{"formula": "AgAlO2", "sg": "P63/mmc", "xc": "PBEsol+D3(BJ)", "energy difference ΔE with respect to the R-3m phase [meV atom⁻¹]": -0.01}